According to transition-state theory on r2SCAN+rVV10, the reaction Mo(MeCp)(CO)2(NO) → Mo(MeCp)(CO)(NO)* + CO* (Mo(MeCp)(CO)2(NO) = dicarbonyl(methylcyclopentadienyl)(nitrosyl)molybdenum) at a full inhibitor layer of butanethiol (bound by BuSH → C4H9S* + ½ H2; 6.1 per nm²) on bare W(110) (1.48 nm² cell, gas at 10 Pa) (remark: not checked against measurements; from a constrained structure, not a true saddle; the final products' energy is unknown; the inhibitors move aside, over an unknown barrier; the top may be a constrained point on the way into the layer; with estimated vibrations) has a base-10 logarithm of the per-site net rate in s⁻¹ at 150 °C, assuming no competing reactions of -60.1, a base-10 logarithm of the per-site net rate in s⁻¹ at 250 °C, assuming no competing reactions of -49.5 and a base-10 logarithm of the per-site net rate in s⁻¹ at 350 °C, assuming no competing reactions of -42.3.

At the transition-state theory on optB88-vdW//r2SCAN+rVV10 level, the reaction Ru(tmm)(CO)3 → Ru(tmm)(CO)2* + CO (Ru(tmm)(CO)3 = tricarbonyl(trimethylenemethane)ruthenium) at a full inhibitor layer of ethanol (bound by EtOH + OH* → C2H5O* + H2O; 4.5 per nm²) on hydroxylated m-ZrO2(-111) with 4.5 bridging OH/nm² (in-plane cell area 1.33 nm², pressure of the gas 10 Pa) (remark: not checked against measurements; a higher saddle may lie on the way; from a constrained structure, not a true saddle; other bonds change too; the constraint may raise the top; with estimated vibrations) shows a base-10 logarithm of the per-site net rate in s⁻¹ at 150 °C, assuming no competing reactions of -34.3, a base-10 logarithm of the per-site net rate in s⁻¹ at 250 °C, assuming no competing reactions of -27.9 and a base-10 logarithm of the per-site net rate in s⁻¹ at 350 °C, assuming no competing reactions of -23.5.

At the transition-state theory on HSE06-D3(BJ)//r2SCAN+rVV10 level, the reaction [C4H9S]* + ZrCp(NMe2)3 → NMe2* + [C4H9S]Zr(C5H5)(NMe2)2 (ZrCp(NMe2)3 = (cyclopentadienyl)tris(dimethylamido)zirconium) at a full inhibitor layer of butanethiol (bound by BuSH + OH* → C4H9S* + H2O; 3.3 per nm²), less one molecule per cell, on a-HfO2 (6.7 OH/nm²) (in-plane cell area 1.19 nm², pressure of the gas 10 Pa) (remark: not checked against measurements; in the adsorbed product the ligand only bridges to the surface; no saddle was found; one patch of a glass that a learned potential made; the products lie above the transition state; with estimated vibrations) shows a base-10 logarithm of the per-site net rate in s⁻¹ at 150 °C, assuming no competing reactions of -11.6, a base-10 logarithm of the per-site net rate in s⁻¹ at 250 °C, assuming no competing reactions of -9.8 and a base-10 logarithm of the per-site net rate in s⁻¹ at 350 °C, assuming no competing reactions of -7.7.

According to transition-state theory on r2SCAN+rVV10, the reaction [C4H10O3P]* + Mo(CO)6 → [C4H10O3P]Mo(CO)5* + CO at a full inhibitor layer of butylphosphonic acid (bound by BuPO3H2 → PC4H10O3* + ½ H2; 5.6 per nm²) on clean (100) surface of TiN (in-plane cell area 1.78 nm², pressure of the gas 10 Pa) (remark: not checked against measurements; from a constrained structure, not a true saddle; the final products' energy is unknown; with estimated vibrations) has a base-10 logarithm of the per-site net rate in s⁻¹ at 150 °C, assuming no competing reactions of -85.5, a base-10 logarithm of the per-site net rate in s⁻¹ at 250 °C, assuming no competing reactions of -69.5 and a base-10 logarithm of the per-site net rate in s⁻¹ at 350 °C, assuming no competing reactions of -58.7.

At the transition-state theory on optB88-vdW//r2SCAN+rVV10 level, the reaction MoCl5 → MoCl4* + Cl* (opening one of the surface's Si-Ge bonds) on Si0.5Ge0.5(100) with OH on each dimer's Si and H on its Ge, on alternate sides of the row (in-plane cell area 1.22 nm², pressure of the gas 10 Pa) (remark: r2SCAN+rVV10 missed its lab check on sticking probabilities; one random arrangement of the alloy; the product can fall back, so it assumes a further step that takes 1 s; with estimated vibrations) shows a base-10 logarithm of the per-site net rate in s⁻¹ at 150 °C, assuming no competing reactions of -0.4, a base-10 logarithm of the per-site net rate in s⁻¹ at 250 °C, assuming no competing reactions of 2.0, a base-10 logarithm of the per-site net rate in s⁻¹ at 350 °C, assuming no competing reactions of 2.1 and a base-10 logarithm of the per-site net rate in s⁻¹ at 450 °C, assuming no competing reactions of 0.0.

At the transition-state theory on optB88-vdW//r2SCAN+rVV10 level, the reaction CoCp2 → Co(C5H5)* + C5H5* (CoCp2 = bis(cyclopentadienyl)cobalt) at a full inhibitor layer of bis(dimethylamino)dimethylsilane (bound by SiMe2(NMe2)2 → SiC6H17N2* + ½ H2; 1.9 per nm²) on pristine Ru(0001) (in-plane cell area 1.57 nm², pressure of the gas 10 Pa) (remark: not checked against measurements; from a constrained structure, not a true saddle; the inhibitors move aside, over an unknown barrier; the product can fall back, so it assumes a further step that takes 1 s; with estimated vibrations) shows a base-10 logarithm of the per-site net rate in s⁻¹ at 150 °C, assuming no competing reactions of -18.5, a base-10 logarithm of the per-site net rate in s⁻¹ at 250 °C, assuming no competing reactions of -17.8 and a base-10 logarithm of the per-site net rate in s⁻¹ at 350 °C, assuming no competing reactions of -17.3.

At the transition-state theory on r2SCAN+rVV10 level, the reaction Ru(tmm)(CO)3 → C7H5O3Ru* + H* (by C-H scission, and then H2O leaves to the gas; Ru(tmm)(CO)3 = tricarbonyl(trimethylenemethane)ruthenium) at a full inhibitor layer of ethanol (bound by EtOH + OH* → C2H5O* + H2O; 5.7 per nm²), less one molecule per cell, on (0001) surface of wurtzite CoO bearing 5.7 bridging OH groups per square nanometre, representing cobalt native oxide (in-plane cell area 1.40 nm², pressure of the gas 10 Pa) (remark: not checked against measurements; from a constrained structure, not a true saddle; other bonds change too; the inhibitors move aside, over an unknown barrier; with estimated vibrations) shows a base-10 logarithm of the per-site net rate in s⁻¹ at 150 °C, assuming no competing reactions of -21.0, a base-10 logarithm of the per-site net rate in s⁻¹ at 250 °C, assuming no competing reactions of -17.0 and a base-10 logarithm of the per-site net rate in s⁻¹ at 350 °C, assuming no competing reactions of -14.3.

At the transition-state theory on r2SCAN+rVV10 level, the reaction Ru(tmm)(CO)3 → Ru(tmm)(CO)2* + CO (Ru(tmm)(CO)3 = tricarbonyl(trimethylenemethane)ruthenium) at a full inhibitor layer of (dimethylamino)trimethylsilane (bound by SiMe3(NMe2) → SiC4H12N* + CH3*; 0.9 per nm²) on bare amorphous Al2O3 substrate (in-plane cell area 1.11 nm², pressure of the gas 10 Pa) (remark: not checked against measurements; an unconfirmed saddle; one patch of a glass that a learned potential made; the separated products may be too high; with estimated vibrations) shows a base-10 logarithm of the per-site net rate in s⁻¹ at 150 °C, assuming no competing reactions of -10.4, a base-10 logarithm of the per-site net rate in s⁻¹ at 250 °C, assuming no competing reactions of -8.6 and a base-10 logarithm of the per-site net rate in s⁻¹ at 350 °C, assuming no competing reactions of -7.3.

At the transition-state theory on optB88-vdW//r2SCAN+rVV10 level, the reaction Ru(tmm)(CO)3 → Ru(tmm)(CO)2* + CO (Ru(tmm)(CO)3 = tricarbonyl(trimethylenemethane)ruthenium) on GaN(0001) with 3/4 ML OH and 1/4 ML H2O on the top-layer Ga atoms (in-plane cell area 1.05 nm², pressure of the gas 10 Pa) (remark: r2SCAN+rVV10 missed its lab check on sticking probabilities; the polar slab has an unscreened field; the slab has a lower form) shows a base-10 logarithm of the per-site net rate in s⁻¹ at 150 °C, assuming no competing reactions of -12.7, a base-10 logarithm of the per-site net rate in s⁻¹ at 250 °C, assuming no competing reactions of -10.3, a base-10 logarithm of the per-site net rate in s⁻¹ at 350 °C, assuming no competing reactions of -8.6 and a base-10 logarithm of the per-site net rate in s⁻¹ at 450 °C, assuming no competing reactions of -7.4.

According to transition-state theory on r2SCAN+rVV10, the reaction Ta(NMe2)5 → Ta(NMe2)4* + NMe2* (Ta(NMe2)5 = pentakis(dimethylamido)tantalum) at a full inhibitor layer of bis(dimethylamino)dimethylsilane (bound by SiMe2(NMe2)2 → SiC4H12N* + C2H6N*; 1.3 per nm²) on distorted cubic TaN(100), bare (in-plane cell area 1.54 nm², pressure of the gas 10 Pa) (remark: not checked against measurements; a product has no bond to the surface, and might desorb; from a constrained structure, not a true saddle; its electronic state is in doubt; the ideal slab's distortion is peculiar to this cell; the product can fall back, so it assumes a further step that takes 1 s; with estimated vibrations) has a base-10 logarithm of the per-site net rate in s⁻¹ at 150 °C, assuming no competing reactions of -13.3, a base-10 logarithm of the per-site net rate in s⁻¹ at 250 °C, assuming no competing reactions of -14.1 and a base-10 logarithm of the per-site net rate in s⁻¹ at 350 °C, assuming no competing reactions of -14.6.

At the transition-state theory on ωB97M-V//r2SCAN+rVV10 level, the reaction N-H* + Ru(dmbd)(CO)3 → N-Ru(CO)3(dmbd·H)* (Ru(dmbd)(CO)3 = tricarbonyl(2,3-dimethylbutadiene)ruthenium) on amorphous Si3N4 with 4.3 F and 4.3 NH per nm² (1.16 nm² cell, gas at 10 Pa) (remark: r2SCAN+rVV10 missed its lab check on sticking probabilities; its edge-sharing tetrahedra may be unusually reactive; one patch of a glass that a learned potential made; the product can fall back, so it assumes a further step that takes 1 s; the slab has a lower form; with estimated vibrations) shows a base-10 logarithm of the per-site net rate in s⁻¹ at 150 °C, assuming no competing reactions of -19.2, a base-10 logarithm of the per-site net rate in s⁻¹ at 250 °C, assuming no competing reactions of -16.0, a base-10 logarithm of the per-site net rate in s⁻¹ at 350 °C, assuming no competing reactions of -13.9 and a base-10 logarithm of the per-site net rate in s⁻¹ at 450 °C, assuming no competing reactions of -13.6.

At the transition-state theory on rev-vdW-DF2//r2SCAN+rVV10 level, the reaction [C2H3O2]* + RuCpEt(CO)2 → [C2H3O2]Ru(C5H5)Et(CO)* + CO (RuCpEt(CO)2 = dicarbonyl(cyclopentadienyl)(ethyl)ruthenium) at a full inhibitor layer of acetic acid (bound by AcOH + OH* → C2H3O2* + H2O; 3.4 per nm²) on a-SiO2 (4.1 OH/nm²) (in-plane cell area 1.45 nm², pressure of the gas 10 Pa) (remark: not checked against measurements; an unconfirmed saddle; one patch of a glass that a learned potential made; the slab has a lower form; with estimated vibrations) shows a base-10 logarithm of the per-site net rate in s⁻¹ at 150 °C, assuming no competing reactions of -23.0, a base-10 logarithm of the per-site net rate in s⁻¹ at 250 °C, assuming no competing reactions of -18.9 and a base-10 logarithm of the per-site net rate in s⁻¹ at 350 °C, assuming no competing reactions of -16.0.

At the transition-state theory on r2SCAN+rVV10 level, the reaction Si-H* + RuO4 → Si-(RuO4·H)* on Si(100)-(2×1), with one NH2 and one H on each dimer, and every NH2 on the same side of the row (1.18 nm² cell, gas at 10 Pa) (remark: this method missed its lab check on sticking probabilities; a lower path may exist; a lower, reacted state exists; an electron probably moves on adsorption) shows a base-10 logarithm of the per-site net rate in s⁻¹ at 150 °C, assuming no competing reactions of 4.3, a base-10 logarithm of the per-site net rate in s⁻¹ at 250 °C, assuming no competing reactions of 4.3, a base-10 logarithm of the per-site net rate in s⁻¹ at 350 °C, assuming no competing reactions of 4.2 and a base-10 logarithm of the per-site net rate in s⁻¹ at 450 °C, assuming no competing reactions of 4.1.

At the transition-state theory on HSE06-D3(BJ)//r2SCAN+rVV10 level, the reaction MoCl5 → MoCl3* + Cl* + Cl* (in which further bonds part too) on OH-terminated wurtzite ZnO(0001) with a bridging hydroxyl density of 5.6 nm⁻² (in-plane cell area 1.08 nm², pressure of the gas 10 Pa) (remark: r2SCAN+rVV10 missed its lab check on sticking probabilities; a lower path may exist; includes a rearrangement of the surface; other bonds change too; the polar slab has an unscreened field) shows a base-10 logarithm of the per-site net rate in s⁻¹ at 150 °C, assuming no competing reactions of 4.2, a base-10 logarithm of the per-site net rate in s⁻¹ at 250 °C, assuming no competing reactions of 4.1, a base-10 logarithm of the per-site net rate in s⁻¹ at 350 °C, assuming no competing reactions of 4.1 and a base-10 logarithm of the per-site net rate in s⁻¹ at 450 °C, assuming no competing reactions of 4.1.

At the transition-state theory on r2SCAN+rVV10 level, the reaction [O]* + MoOF4 → F* + [O]MoOF3* at a full inhibitor layer of acetic acid (bound by AcOH → C2H3O* + O* + ½ H2; 3.9 per nm²) on pristine Mo(110) (in-plane cell area 1.54 nm², pressure of the gas 10 Pa) (remark: not checked against measurements; the product can fall back, so it assumes a further step that takes 1 s; what leaves is a radical; with estimated vibrations) shows a base-10 logarithm of the per-site net rate in s⁻¹ at 250 °C, assuming no competing reactions of 4.2, a base-10 logarithm of the per-site net rate in s⁻¹ at 400 °C, assuming no competing reactions of 2.9 and a base-10 logarithm of the per-site net rate in s⁻¹ at 550 °C, assuming no competing reactions of 0.0.

According to transition-state theory on optB88-vdW//r2SCAN+rVV10, the reaction Ta(NtBu)(NMe2)3 → Ta(NtBu)(NMe2)2* + NMe2* (Ta(NtBu)(NMe2)3 = (tert-butylimido)tris(dimethylamido)tantalum) at a full inhibitor layer of aniline (bound by aniline → C6H6N* + ½ H2; 5.4 per nm²), less one molecule per cell, on pristine Cu(111) (in-plane cell area 1.48 nm², pressure of the gas 10 Pa) (remark: not checked against measurements; a surface atom is drawn up, over an unknown barrier; from a constrained structure, not a true saddle; the final products' energy is unknown; the inhibitors move aside, over an unknown barrier; with estimated vibrations) has a base-10 logarithm of the per-site net rate in s⁻¹ at 150 °C, assuming no competing reactions of -29.7, a base-10 logarithm of the per-site net rate in s⁻¹ at 250 °C, assuming no competing reactions of -25.1 and a base-10 logarithm of the per-site net rate in s⁻¹ at 350 °C, assuming no competing reactions of -21.9.

According to transition-state theory on rev-vdW-DF2//r2SCAN+rVV10, the reaction O-H* + MoCl5 → O-MoCl4* + HCl at a full inhibitor layer of bis(dimethylamino)dimethylsilane (bound by SiMe2(NMe2)2 + H* → SiC4H12N* + C2H7N; 2.0 per nm²), less one molecule per cell, on a-MoO3 with 4.1 OH/nm² (Mo native oxide model) (in-plane cell area 1.46 nm², pressure of the gas 10 Pa) (remark: not checked against measurements; from a constrained structure, not a true saddle; one patch of a glass that a learned potential made; the reference layer relaxed to a lower form; the top may be a constrained point on the way into the layer; with estimated vibrations) has a base-10 logarithm of the per-site net rate in s⁻¹ at 250 °C, assuming no competing reactions of 4.1, a base-10 logarithm of the per-site net rate in s⁻¹ at 400 °C, assuming no competing reactions of 4.1 and a base-10 logarithm of the per-site net rate in s⁻¹ at 550 °C, assuming no competing reactions of 3.8.

At the transition-state theory on optB88-vdW//r2SCAN+rVV10 level, the reaction HfCl4 → HfCl3* + Cl* at a full inhibitor layer of (dimethylamino)trimethylsilane (bound by SiMe3(NMe2) → SiC5H14N* + H*; 2.7 per nm²) on bare CoSi2(111), ending in a Si-Co-Si trilayer (1.10 nm² cell, gas at 10 Pa) (remark: not checked against measurements; a surface atom is drawn up, over an unknown barrier; from a constrained structure, not a true saddle; the product can fall back, so it assumes a further step that takes 1 s; the top may be a constrained point on the way into the layer; with estimated vibrations) shows a base-10 logarithm of the per-site net rate in s⁻¹ at 150 °C, assuming no competing reactions of -17.8, a base-10 logarithm of the per-site net rate in s⁻¹ at 250 °C, assuming no competing reactions of -16.9 and a base-10 logarithm of the per-site net rate in s⁻¹ at 350 °C, assuming no competing reactions of -16.3.

According to transition-state theory on optB88-vdW//r2SCAN+rVV10, the reaction Ru(EtCp)* + H2 → RuH* + EtCpH on amorphous WO3 with 4.1 OH per nm² (a model of tungsten's native oxide), carrying the product of O-H* + Ru(EtCp)(dmpd) → O-Ru(EtCp)* + Hdmpd (in-plane cell area 1.46 nm², pressure of the gas 10 Pa) (remark: not checked against measurements; a lower path may exist; a structure isn't fully relaxed; one patch of a glass that a learned potential made; the precursor's own reaction is doubtful; the product can fall back, so it assumes a further step that takes 1 s; with estimated vibrations) has a base-10 logarithm of the per-site net rate in s⁻¹ at 150 °C, assuming no competing reactions of -13.0, a base-10 logarithm of the per-site net rate in s⁻¹ at 250 °C, assuming no competing reactions of -12.7, a base-10 logarithm of the per-site net rate in s⁻¹ at 350 °C, assuming no competing reactions of -12.5 and a base-10 logarithm of the per-site net rate in s⁻¹ at 450 °C, assuming no competing reactions of -12.4.

At the transition-state theory on HSE06-D3(BJ)//r2SCAN+rVV10 level, the reaction O-H* + Mo(MeCp)(CO)2(NO) → O-Mo(CO)2(NO)* + MeCpH (Mo(MeCp)(CO)2(NO) = dicarbonyl(methylcyclopentadienyl)(nitrosyl)molybdenum) on a-Ta2O5 (4.7 OH/nm²) (in-plane cell area 1.27 nm², pressure of the gas 10 Pa) (remark: r2SCAN+rVV10 missed its lab check on sticking probabilities; an upper limit; one patch of a glass that a learned potential made; the slab has a lower form) shows a base-10 logarithm of the per-site net rate in s⁻¹ at 150 °C, assuming no competing reactions of -2.3, a base-10 logarithm of the per-site net rate in s⁻¹ at 250 °C, assuming no competing reactions of -0.4, a base-10 logarithm of the per-site net rate in s⁻¹ at 350 °C, assuming no competing reactions of -0.6 and a base-10 logarithm of the per-site net rate in s⁻¹ at 450 °C, assuming no competing reactions of -0.8.

According to transition-state theory on optB88-vdW//r2SCAN+rVV10, the reaction O-H* + Ru(EtCp)2 → O-Ru(EtCp)* + EtCpH (Ru(EtCp)2 = bis(ethylcyclopentadienyl)ruthenium) at a full inhibitor layer of aniline (bound by aniline + OH* → C6H6N* + H2O; 3.3 per nm²) on hydroxylated (0001) surface of hexagonal La2O3 with 10.0 OH groups per nm² (in-plane cell area 1.20 nm², pressure of the gas 10 Pa) (remark: not checked against measurements; from a constrained structure, not a true saddle; the final products' energy is unknown; the slab has a lower form; the surface has many forms, and lower ones may exist; with estimated vibrations) has a base-10 logarithm of the per-site net rate in s⁻¹ at 150 °C, assuming no competing reactions of -56.1, a base-10 logarithm of the per-site net rate in s⁻¹ at 250 °C, assuming no competing reactions of -45.7 and a base-10 logarithm of the per-site net rate in s⁻¹ at 350 °C, assuming no competing reactions of -38.6.